Simulation summary

crystal & space group & case & functional & remark & result \\
\hline
Zr$_3$S$_4$Te$_2$ & P-3m1 & - & PET-OMat-S (machine-learned potential) & doubtful: it includes the strain energy of another functional's geometry & ΔE$_f$ -1.3 eV/atom \\
Mn$_2$KS$_2$ & I4/mmm & - & PBEsol+SOC & doubtful: the result may owe much to the strain of another method's geometry & maximum site-projected spin moment 1.680 Bohr magnetons \\
Cu$_2$AlRh & Pmm2 & under biaxial strain of -2% in the (001) plane & r²SCAN & - & electronic density of states near the Fermi level (within about 0.2 eV) 0.381 states/eV per atom; strain energy 9.554 meV/atom; mean biaxial stress (tension positive) -5.941 GPa \\
Ni$_7$Rh & Fm-3m & - & GGA-PBEsol & - & atomic volume 11 Å3/atom \\
Ir$_2$Sc$_4$Mg & R-3m & - & optB86b-vdW & doubtful: it includes the strain energy of another functional's geometry & ΔE$_f$ -0.7 eV/atom \\
Sc$_8$C$_2$N$_2$Se$_3$S & C2/m & under biaxial strain of -3% in the (001) plane & r²SCAN & - & atomic volume 15 Å3/atom \\
PbSn2Mg2Te5 & I4mm & - & r²SCAN & - & density 6.103 g/cm³; mean NN distance 3.006 Å; a-axis length 4.458 Å; unit-cell parameter c 30.97 Å; average nearest-neighbor distance at the 6-coordinate Mg site 3.080 Å \\
In$_2$B$_2$Al$_3$Sb$_7$ & R3m & - & TM & - & ΔE$_f$ 0.3 eV/atom \\
Zn$_3$Mg$_4$O$_7$ & R-3m & - & r²SCAN & - & calculated energy band gap 3.1 eV \\
Pb2MnMoO6 & I4/m & - & PBEsol+DMFT & - & calculated energy band gap 0.0 eV \\
V3Se4 & P-1 & +2.25% uniaxial strain along [100], other dimensions held & GGA-PBEsol & - & mean NN distance 2.467 Å; shortest Se nearest-neighbour distance 2.418 Å; maximum first-shell bond length around selenium 2.736 Å \\
Sc$_8$Si$_4$TeSe$_3$ & R-3m & - & r²SCAN & - & c$_{44}$ 60.56 GPa; Hill-averaged Poisson ratio 0.245; aggregate compressional wave velocity V$_P$ 5.853 km s⁻¹; S-wave velocity of the polycrystalline material 3.399 km s⁻¹; elastic Debye temperature θ$_D$ 405.1 K \\
VHfO$_4$ & I4$_1$md & - & GGA-PBEsol & - & electronic density of states near the Fermi level (within about 0.4 eV) 0.357 states/eV per atom; spin polarization ratio near the Fermi energy 93.79 %; maximum site-projected spin moment 0.990 Bohr magnetons \\
Rh$_4$SrP$_3$ & P4/mmm & - & r²SCAN & - & atomic volume 17 Å3/atom \\
CuSrSe$_2$ & Cmcm & under biaxial strain of +1.2% in the (001) plane & AM05 & - & electronic density of states near the Fermi level (within about 0.2 eV) 0.144 states/eV per atom \\
TiZrMg$_2$O$_6$ & R3 & under biaxial strain of -1.2% in the (11-20) plane & rigid-ion Morse (force field) & - & atomic volume 11 Å3/atom \\